Computed values

## CoSi (space group P213, No. 198), random distribution of interstitial carbon, c = 12.0/100 per lattice site, FM starting guess
DFT (PBEsol) results
remark: the interstitials may not be on their most stable site; the lattice partly rebuilt itself on relaxing; a cell changed shape, which a film might not allow; not fully relaxed
typical C–C nearest-neighbor distance: 2.76 Å
typical distance d(C–Co) to the closest Co atom: 1.91 Å
typical distance d(C–Si) to the closest Si atom: 1.89 Å
typical Co–Co nearest-neighbor distance: 2.59 Å
typical distance d(Co–Si) to the closest Si atom: 2.27 Å
typical Si–Si nearest-neighbor distance: 2.62 Å